{"formula": "La1 Na2 S4 Y1", "sg": "P2/m", "xc": "r2SCAN shifted to the HSE06 gap", "refractive index at 589 nm normal to the bc plane": 2.22, "refractive index along the b axis at 589 nm": 2.36, "refractive index along the c axis at 589 nm": 2.37}
{"formula": "Ga2 I8 Mg1", "sg": "C2/m", "xc": "r2SCAN+rVV10 shifted to the HSE06 gap", "refractive index along the b axis at 589 nm": 2.11, "principal refractive index at 589 nm (23° from a)": 2.19, "index of refraction at 589 nm for light polarized 21° from the c-axis": 2.22}
{"formula": "KTaP2O6(P2O7)", "sg": "P212121", "xc": "r2SCAN shifted to the HSE06 gap", "n_a(589 nm)": 1.65, "refractive index along the b axis at 589 nm": 1.67, "refractive index along the c axis at 589 nm": 1.67}
{"formula": "Ba1 F8 V2", "sg": "C2/m", "xc": "r2SCAN+U shifted to the HSE06 gap", "principal refractive index at 589 nm (8° from a)": 1.55, "refractive index at 589 nm nearly normal to the ab plane": 1.56, "refractive index along the b axis at 589 nm": 1.63}
{"formula": "Ag1 Fr1 Pa1 S3", "sg": "Cmcm", "xc": "r2SCAN+rVV10 shifted to the HSE06 gap", "n_a(589 nm)": 2.34, "refractive index along the b axis at 589 nm": 2.15, "refractive index along the c axis at 589 nm": 2.35}
{"formula": "Cl6 Li1 Pb1 Rb1", "sg": "P312", "xc": "r2SCAN+rVV10 shifted to the HSE06 gap", "ordinary index n_o at 589 nm (E ⊥ c)": 1.88, "refractive index along the c axis at 589 nm": 1.81}
{"formula": "Cs2MoI4Cl2", "sg": "P-1", "xc": "r2SCAN+U+rVV10 shifted to the HSE06 gap", "principal refractive index at 589 nm (49° from a)": 1.34, "index of refraction at 589 nm for light polarized 35° from the c-axis": 2.14, "refractive index for 589 nm light polarised at an angle of 31° to the b-axis": 2.21}
{"formula": "Cl9 Cs3 Na2 Np1", "sg": "P-3m1", "xc": "r2SCAN+rVV10 shifted to the HSE06 gap", "ordinary index n_o at 589 nm (E ⊥ c)": 1.72, "refractive index along the c axis at 589 nm": 1.74}
{"formula": "MgPtIrO6", "sg": "P-31c", "xc": "r2SCAN shifted to the HSE06 gap", "ordinary index n_o at 589 nm (E ⊥ c)": 2.61, "refractive index along the c axis at 589 nm": 1.41}
{"formula": "Bi3 K1 Mg4", "sg": "P4/mmm", "xc": "r2SCAN+rVV10 shifted to the HSE06 gap", "ordinary index n_o at 589 nm (E ⊥ c)": 4.12, "refractive index along the c axis at 589 nm": 4.73}
{"formula": "As4 Be1 Cd1 Ge2", "sg": "I-4", "xc": "r2SCAN shifted to the HSE06 gap", "ordinary index n_o at 589 nm (E ⊥ c)": 4.22, "refractive index along the c axis at 589 nm": 4.21}
{"formula": "Hf1 K2 S6 Sc2", "sg": "C2/m", "xc": "r2SCAN shifted to the HSE06 gap", "refractive index at 589 nm normal to the ab plane": 2.25, "n_a(589 nm)": 2.53, "refractive index along the b axis at 589 nm": 2.53}